Calculated properties

IrIn3 [P42/mnm], Hg substituting for In (2-fold site), 1 in 24 by HSE06 => density of states within about 0.4 eV of the Fermi level 0.247 states/eV per atom
tetragonal IrRu₅Si₄Ta₂ [I4/mmm] by PBEsol => density of states within about 0.4 eV of the Fermi level 0.506 states/eV per atom, shear modulus (Hill average) 112.4 GPa, Young's modulus (Hill average) 297.1 GPa, energy of mixing from TaRu3Si2 and TaIr3Si2 in the P4/mmm structure -4.904 meV/atom, Poisson's ratio (Hill average) 0.322, longitudinal speed of sound in a polycrystal 5.952 km/s
monoclinic Mo₈P₅ [Pm], neutral missing Mo atom (site 5 of 8), 26-atom host supercell by HSEsol => density of states within about 0.4 eV of the Fermi level 0.438 states/eV per atom
rhombohedral Al₃In₅Pt₆Si [R3] by HSE06 => density of states within about 0.4 eV of the Fermi level 0.186 states/eV per atom, energy of mixing from Pt6In8Si and Pt6Al8Si in the R-3 structure 63.68 meV/atom
Sc3S2 [R-3m] by vdW-DF3-opt2 => density of states within about 0.4 eV of the Fermi level 0.823 states/eV per atom
monoclinic Al₁₁Mn₆Tl [C2/m], dopants close together by LDA (remark: not the ground state) => density of states within about 0.4 eV of the Fermi level 0.551 states/eV per atom, spin polarisation near the Fermi level -33.97 %, net spin moment of the cell 26.05 μB, largest spin moment on one atom 2.570 μB
hexagonal B₂CaLaNi₆Pt₂ [P6/mmm], neutral Ni on the B site, 36-atom host supercell by PBEsol (remark: doubtful: the average over energy may be far from the value at the Fermi level itself, and can even change the other way) => density of states within about 0.4 eV of the Fermi level 0.693 states/eV per atom
Ca2Pd9Sb4 [P-3m1] by MS-B86bl => density of states within about 0.4 eV of the Fermi level 0.477 states/eV per atom
Y2PdAu3Ga4 [P-4m2] by r2SCAN+rVV10 => density of states within about 0.4 eV of the Fermi level 0.431 states/eV per atom
orthorhombic Ba₃Ca₂Sr₅Zn₂ [Imm2] by r2SCAN => density of states within about 0.4 eV of the Fermi level 1.111 states/eV per atom, shear modulus (Hill average) 8.34 GPa, Young's modulus (Hill average) 20.93 GPa, energy of mixing from Ba4CaZn and Sr4CaZn in the P4/mmm structure -3.682 meV/atom, Poisson's ratio (Hill average) 0.254, longitudinal speed of sound in a polycrystal 2.841 km/s
δ-Al₃Pd₂ by r2SCAN+D3(BJ)-ATM => density of states within about 0.4 eV of the Fermi level 0.220 states/eV per atom
orthorhombic Ag₃Pd₃Pt₂ [Amm2] by rMS-RPBEl => density of states within about 0.4 eV of the Fermi level 0.816 states/eV per atom